Simulation summary

* MgCd3Se2Te2 in P3m1, (11-20) surface, 6.8 Å film: PBE mean nearest-neighbour distance 2.671 Å, distance between the top and bottom atomic planes of the slab 5.118 Å, shortest interatomic distance 2.520 Å
* GaInPSb in R3m, Cd-for-Ga substitution, with 25% cadmium: PBEsol DOS near EF (about ±0.4 eV) 0.166 states/eV per atom
* InScN2 in P4/mmm, Al-for-Sc substitution, 1-in-8 replacement: PBE lattice parameter a 3.239 Å, lattice parameter c 4.617 Å, average nearest-neighbor distance at the 6-coordinate dopant site 2.209 Å, change in cell volume per atom -1.381 %
* CuCo in R-3m, (11-20) face, d_slab = 7.4 Å: PBEsol DOS near EF (about ±0.2 eV) 1.064 states/eV per atom, DOS spin polarization near EF -67.64 %, max. atomic spin moment ms 1.774 Bohr magnetons
* trigonal Te in P3121, (0001) face, d_slab = 7.9 Å: PBE+D3(BJ) workfunction 4.49 eV; vs experimental value: Te (P3121): work function = 4.7 eV (polycrystal, preferred literature value)
* SnC in P63mc: HSE03 theoretical largest eigenvalue gap in the neighborhood of the Fermi level 1.587 eV, theoretical energy gap between occupied and unoccupied states 1.587 eV
* W2B in I4/mcm, neutral O interstitial, -2% biaxial strain in the (001) plane, 24-atom supercell: LAK DOS near EF (about ±0.4 eV) 0.446 states/eV per atom
* TaAlLi4O6 in Amm2: PBEsol lattice parameter a 3.965 Å, b-axis length 10.33 Å, lattice parameter c 6.177 Å
* Cu3SSe2 in Cmcm: PBE+D3(BJ) DOS near EF (about ±0.4 eV) 0.366 states/eV per atom
* Tl3SiF7 in P4/mbm: PET-MAD-S 1.6 (machine-learned potential) ω_max(Γ) of the simulation cell 728.6 1/cm
* rock-salt ScN, (001) face, d_slab = 11.3 Å: LAK theoretical smallest direct gap 0.590 eV; vs experimental value: bulk ScN (rock-salt, Fm-3m): smallest direct gap = 2.1 eV
* Mg2PCl in P-6m2, (11-20) face, d_slab = 4.5 Å: PBE0@PBE E_vac − E_CBM 2.69 eV
* SnBaS2 in P21/c, (010) face, d_slab = 12.1 Å: PBEsol surface energy per unit area 0.23 J/m2
* AlGaN2 in Pmn21, (100) face, d_slab = 6.3 Å: PBE E_vac − E_CBM 3.63 eV
* TaNbC2 in R-3m, neutral Nb vacancy, 32-atom cell: PBE mean radial displacement of the defect's first coordination shell (positive outward) 0.037 Å, maximum change in position of a host atom 0.070 Å
* B9GeAl2Sb12 in Cm, near configuration: r²SCAN (remark: doubtful: the cells may differ in a second way, such as a distortion that only some of them made, so their differences needn't come from the stated change) DOS near EF (about ±0.4 eV) 0.145 states/eV per atom
* Se5S4 in P1: PBEsol+D3 (remark: doubtful) reciprocal of the direction-averaged inverse hole effective mass 0.376 mₑ
* NiCrTe2 in Imm2, (010) face, d_slab = 11.4 Å: PBEsol (remark: doubtful: it includes the strain energy of another functional's geometry) surface energy per unit area 0.97 J/m2
* HgTe in F-43m, (110) surface, 4.7 Å film: HSEsol ionization energy 5.60 eV; vs experimental value: HgTe (F-43m): ionisation energy = 5.5 eV (photoelectric threshold)
* NiPdGeSi in Pmm2, (110) face, d_slab = 7.1 Å: PBE surface energy per unit area 0.69 J/m2
* Nb in Im-3m, (111) face, d_slab = 6.7 Å: optB88-vdW DOS near EF (about ±0.2 eV) 0.985 states/eV per atom
* AlSr3N3 in P63/m, (0001) face, d_slab = 13.3 Å: HSE06@PBE theoretical smallest direct gap 1.548 eV
* WSiO4 in I41md: PBE theoretical electronic band gap 0.30 eV
* K2S in Fm-3m, As substituting for S, 1 in 8: PBEsol (remark: doubtful: it includes the strain energy of another functional's geometry) ΔE_sub 3.11 eV